Computed values

Formula & Space group & Case & Theory & Result \\
\hline
orthorhombic Y$_8$C$_2$BiPb$_3$ & No. 38 & under biaxial strain of +0.8% in the (001) plane & r2SCAN+rVV10 & density of states within about 0.4 eV of the Fermi energy 0.429 states/eV per atom \\
rhombohedral BaSrRhPb & No. 160 & lattice parameters set to BaSrRhGe values & r2SCAN & avg. NN distance r$_{NN}$ 2.931 Å; average of the 3 shortest interatomic distances from the Pb site 2.657 Å \\